(010) SnSi2Ge3 surface (Imm2), 6.1 Å layer with hydrogen surface passivation by SevenNet-l3i5 (machine-learned potential) -> surface formation energy with respect to the bulk and H2 molecules 0.300 J/m^2
(110) zinc-blende SiGe surface, 15.7 Å layer with hydrogen surface passivation by DFT-LDA (remark: doubtful: it includes the strain energy of another functional's geometry) -> surface formation energy with respect to the bulk and H2 molecules 0.106 J/m^2